Simulation summary

According to rev-vdW-DF2, an ordered monolayer of the thiol C18H38S (R-SH → RS* + H*, R = octadecyl, H* on a surface anion) on unmodified ZrO2(-111) in the monoclinic phase (packing density 4.51 molecules/nm², 2 per supercell) (remark: this kind of calculation missed its lab check; such tilts were far too large; protons moved, so the layer isn't quite the equation's product) has a mean polar angle of the tail axes w.r.t. the surface normal of 41.5 deg.